Ir [#225], interstitial B at the dislocation whose line lies at 60° to its 1/2⟨110⟩ Burgers vector, 1/2⟨110⟩(111) slip system, dislocation line along ⟨110⟩, one defect every 8.1 Å along the dislocation / RPBE on PBEsol geometries (remark: the same calculation in r2SCAN missed its lab check in other metals) / dislocation binding energy Eb (Eb > 0 means attraction) 1.15 eV
Si [#227], O on an interstitial site at the Frank sessile partial dislocation of interstitial type, Burgers vector 1/3⟨111⟩, line along ⟨110⟩, fault plane (111), core structure: 5/7 ring, with every atom fourfold, one defect per 15.4 Å of line / dielectric-dependent r2SCAN hybrid on r2SCAN geometries (remark: the same calculation in r2SCAN missed its lab check) / segregation energy to the dislocation for charge state 0, sign chosen so that positive means attraction 1.42 eV
SiC [#186], Si_i at the C-terminated core of the 30° Shockley partial of a basal-plane dislocation, 4H polytype, Burgers vector 1/3⟨1-100⟩, line along ⟨11-20⟩, glide plane (0001), core structure: glide set, with its core atoms paired along the line, one defect per 12.3 Å of line / r2SCAN (remark: this method missed its lab check in Si; the core shifts or is rebuilt, so it depends on the defects' spacing) / Eb to the dislocation (Eb > 0 attractive), EF − E_VBM = 0.44 eV 5.45 eV / Eb to the dislocation (Eb > 0 attractive), EF − E_VBM = 1.85 eV 7.22 eV
Co [P63/mmc], Ru on Co's site at the basal ⟨a⟩ edge dislocation, Burgers vector 1/3⟨11-20⟩, line along ⟨1-100⟩, glide plane (0001), one defect per 8.7 Å of line / RPBE (remark: the same calculation in r2SCAN missed its lab check in other metals) / dislocation binding energy Eb (Eb > 0 means attraction) 0.19 eV